Calculated properties

[Zn(C<sub>2</sub>H<sub>2</sub>N<sub>3</sub>)(C<sub>2</sub>H<sub>3</sub>N<sub>3</sub>)(H<sub>2</sub>O)<sub>4</sub>]⁺(aq), octahedral, singlet, ligand bound by 2 ring N, protonated at ring N; ligand, in any protonation state: 1,2,4-triazole
functional: B3LYP-D4/C-PCM with 12 explicit outer waters
mean bond length from Zn to the ligand's ring N: 2.128 Å
mean bond length from Zn to water: 2.177 Å
number of hydrogen bonds donated to the outer waters: 8
number of hydrogen bonds accepted from the outer waters: 5